compound	method	closest Cu separation at the energetically most favourable adsorption site [Å]	zad − z_top(clean) at the lowest-energy site [Å]	Bader charge at the most stable site [e]	absolute value of the Hirshfeld-projected spin moment on the adatom, most stable site [μB]
isolated P adatom on Cu(110)	r²SCAN+rVV10	2.30	1.00	-0.52	0.00